[GGA-PBE] L10-ordered GaMn, non-spin-polarized (remark: doubtful: it includes the strain energy of another functional's geometry): ΔE vs. FM start = 540.6 meV per Mn atom
[GGA-PBE] Mn2P [P-62m], no spin (remark: doubtful: it includes the strain energy of another functional's geometry): ΔE vs. FM start = 147.8 meV per Mn atom
[GGA-PBE] Na5MnO5 (sodium manganese oxide) [#15], AFM stacking of FM (001) layers (remark: doubtful: it includes the strain energy of another functional's geometry): ΔE vs. FM start = 0.73 meV per Mn atom
[RPBE+U] Mn2PCl [P3m1], no spin (remark: doubtful: it includes the strain energy of another functional's geometry): ΔE vs. FM start = 3080 meV per Mn atom
[LDA] Mn6InSb [P-6m2], no spin (remark: doubtful: it includes the strain energy of another functional's geometry): ΔE vs. FM start = 79.51 meV per Mn atom
[r²SCAN] KMnH3 (potassium manganese hydride) [#221], non-spin-polarized (remark: doubtful: it includes the strain energy of another functional's geometry): ΔE vs. FM start = 2269 meV per Mn atom
[rSCAN] CaMnN2 (calcium manganese nitride) [#194], AFM stacking of FM (10-10) layers (remark: doubtful: it includes the strain energy of another functional's geometry): ΔE vs. FM start = 7.70 meV per Mn atom
[SCAN] K6MnTe4 (potassium manganese telluride) [#186], non-spin-polarized (remark: doubtful: it includes the strain energy of another functional's geometry): ΔE vs. FM start = 3721 meV per Mn atom